triclinic RbSbF₃Br (space group P1̄) was studied in HSE06, where its theoretical lowest direct band-gap energy E_dir equals 4.970 eV.